Computed values

We ran HSE on the neutral Lu vacancy (4-fold site) in orthorhombic Lu5Ga3O (space group Fmmm) (36-atom cell, from the pure elements) (remark: doubtful: it includes the strain energy of another functional's geometry) and found that its E_form is 2.82 eV.
When the neutral Mg vacancy (site 4 of 7) in orthorhombic Mg14NiSn (space group Amm2) (32-atom cell, from the pure elements) is calculated with PET-OMat-S (machine-learned potential), the E_form is 0.80 eV.
We ran r²SCAN+SOC on the neutral Pt vacancy (site 1 of 2) in tetragonal PdPt3S4 (space group P42/m) (32-atom cell, from the pure elements) and found that its E_form is 2.17 eV.
We ran r²SCAN on the neutral Sn vacancy (site 1 of 6) in monoclinic ordered Sn0.6Si0.4 (space group Cm) (30-atom cell, Si-rich) and found that its E_form is 1.66 eV.